Computed values

clean C(100)-(2×1) surface of diamond, with symmetric dimers, after uptake of 7.9 Cl atoms/nm², 1.01 nm^2 surface supercell / HSE06//r2SCAN+rVV10 (remark: r2SCAN+rVV10 missed its lab check on level shifts; r2SCAN+rVV10's magnetism here may be an artefact) / shift of the vacuum level from the unmodified surface (against the potential deep in the slab) 0.18 eV
MgO(111) pre-hydroxylated to 13.1 bridging OH per nm², with 1.1 HCl per nm² subsequently adsorbed, 0.92 nm^2 surface supercell / RPBE//r2SCAN+rVV10 / shift of the vacuum level from the unmodified surface (against the potential deep in the slab) 2.30 eV